Simulation summary

HSE06 hybrid DFT run on cubic Nb₇TaGa₈Ba₁₆O₄₈ (Fm-3m) finished: computed energy band gap = 4.8 eV
r2SCAN meta-GGA run on monoclinic NbTi₂Hf₃N₆ (Cm) finished: formation energy per atom = -1.8 eV atom⁻¹